Computed values

We ran r²SCAN on Nb5Ir7 in No. 25 ((001) in-plane biaxial strain of +1.2%) and found that its distance from iridium to the furthest atom in its first coordination sphere is 2.952 Å and its strain along the (001) plane normal is -0.954 %.
When Co3Ir2Si5 in No. 12 (-0.8% strain applied along the [100] axis) is calculated with r²SCAN, the distance from iridium to the furthest atom in its first coordination sphere is 2.822 Å and the mean strain normal to the load axis is 0.329 %.
When Fe5Ir in No. 65 is calculated with PBEsol, the distance from iridium to the furthest atom in its first coordination sphere is 2.502 Å.
We ran r²SCAN on Ir3B2 in Imma (-0.5% uniaxial strain along [001]) and found that its distance from iridium to the furthest atom in its first coordination sphere is 2.319 Å and its mean strain normal to the load axis is 0.139 %.
When IrSbP in No. 14 ((001) in-plane biaxial strain of +1.6%) is calculated with HSE06, the distance from iridium to the furthest atom in its first coordination sphere is 2.827 Å and the strain along the (001) plane normal is -0.782 %.
We ran r²SCAN on IrSn4 in No. 68 ((010) in-plane biaxial strain of -1.2%) and found that its distance from iridium to the furthest atom in its first coordination sphere is 2.755 Å and its strain along the (010) plane normal is 0.976 %.
When Ir7Ni3 in No. 12 ((001) in-plane biaxial strain of +1.5%) is calculated with PBEsol, the distance from iridium to the furthest atom in its first coordination sphere is 2.717 Å and the strain along the (001) plane normal is -1.185 %.
We ran r²SCAN on RuIrNi2Al4 in No. 25 ((001) in-plane biaxial strain of +1.5%) and found that its distance from iridium to the furthest atom in its first coordination sphere is 3.027 Å and its strain along the (001) plane normal is -1.122 %.
When CaIrPb2 in No. 63 ((001) in-plane biaxial strain of +1%) is calculated with r²SCAN, the distance from iridium to the furthest atom in its first coordination sphere is 3.309 Å and the strain along the (001) plane normal is -1.339 %.
We ran r²SCAN on Ba2IrCuAl4 in No. 38 ((100) in-plane biaxial strain of -2.4%) and found that its distance from iridium to the furthest atom in its first coordination sphere is 2.565 Å and its strain along the (100) plane normal is 1.611 %.
We ran r²SCAN on TiTaIrNi5 in No. 25 ((010) in-plane biaxial strain of -0.5%) and found that its distance from iridium to the furthest atom in its first coordination sphere is 2.645 Å and its strain along the (010) plane normal is 0.478 %.
When CoPd2IrGe8 in No. 5 (pressure: 9 GPa) is calculated with r²SCAN, the distance from iridium to the furthest atom in its first coordination sphere is 2.709 Å and the volume change is -5.629 %.
When Sc2IrCoGa4 in No. 38 ((001) in-plane biaxial strain of -2%) is calculated with r²SCAN, the distance from iridium to the furthest atom in its first coordination sphere is 2.888 Å and the strain along the (001) plane normal is 1.898 %.
We ran r²SCAN on Zn5Ir6Al in No. 71 (+2% strain applied along the [100] axis) and found that its distance from iridium to the furthest atom in its first coordination sphere is 2.632 Å and its mean strain normal to the load axis is -0.556 %.
When MgIrSn2 in Cmcm (-3% uniaxial strain along [001]) is calculated with r²SCAN, the distance from iridium to the furthest atom in its first coordination sphere is 2.986 Å and the mean strain normal to the load axis is 1.041 %.
When Ir7Al3 in No. 12 ((010) in-plane biaxial strain of +2%) is calculated with r²SCAN (remark: doubtful: two programs disagree under PBEsol), the distance from iridium to the furthest atom in its first coordination sphere is 3.112 Å.
We ran PBEsol on ZrMnIr in No. 74 ((001) in-plane biaxial strain of +0.75%) and found that its distance from iridium to the furthest atom in its first coordination sphere is 3.012 Å and its strain along the (001) plane normal is -0.662 %.
When Hf2Ir3Ni3 in Pmmm (+0.75% biaxial strain in the (010) plane) is calculated with r²SCAN, the distance from iridium to the furthest atom in its first coordination sphere is 2.739 Å and the strain along the (010) plane normal is -0.716 %.
When IrCo6Ni5 in No. 65 is calculated with r²SCAN, the distance from iridium to the furthest atom in its first coordination sphere is 2.568 Å.
We ran r²SCAN on IrPtRh4Ni2Al8 in No. 44 (-1.5% strain applied along the [001] axis) and found that its distance from iridium to the furthest atom in its first coordination sphere is 2.971 Å and its mean strain normal to the load axis is 0.452 %.
We ran r²SCAN on MnP-type IrSi (+4.5% strain applied along the [010] axis) and found that its distance from iridium to the furthest atom in its first coordination sphere is 2.586 Å and its mean strain normal to the load axis is -1.494 %.
We ran HSE06 on IrAuS4 in No. 10 ((001) in-plane biaxial strain of +2.25%) and found that its distance from iridium to the furthest atom in its first coordination sphere is 2.396 Å and its strain along the (001) plane normal is -0.695 %.
We ran PBEsol on WMoIr2Co4 in No. 38 and found that its distance from iridium to the furthest atom in its first coordination sphere is 2.696 Å.
When SrMnIrAs2 in No. 22 (+1.6% strain applied along the [001] axis) is calculated with PBEsol, the distance from iridium to the furthest atom in its first coordination sphere is 2.440 Å and the mean strain normal to the load axis is -0.506 %.